First-principles data

Task: estimate the HSE06 on r2SCAN geometries result for an H atom (neighbours Zn at 1.75 Å (which has 3 O), In at 1.88 Å (4 O); nearest O at 2.65 and 2.68 Å) at an O vacancy holding one H (charge 0; as H on metal; the missing O was bonded to 2 In and 1 Zn; nearest metals In at 2.0 Å, Zn at 2.1 Å, In at 2.6 Å, Ga at 3.2 Å and Ga at 3.3 Å) in non-crystalline InGaZnO4 formed by cooling at 270 kelvin per picosecond (remark: a learned potential made the glass; it may ionize in a larger cell; this form is never the stable one in HSE06).
Answer: s-like net spin within the atom's PAW radius 0.003 electrons